Computed values

crystal	system	method	smallest Hg–O_carboxyl WBI	largest Wiberg bond index between Hg and a carboxyl O of the ligand	lowest Wiberg index between mercury and an aqua ligand	largest Hg–O(water) Wiberg bond index
neutral complex [Hg(C₂O₄)(H₂O)₃] in water	distorted square pyramidal, singlet, ligand bound by 2 carboxyl O; ligand, in any protonation state: oxalate	ωB97M-V/SMD//B3LYP-D4 with no outer waters	0.18	0.19	0.11	0.13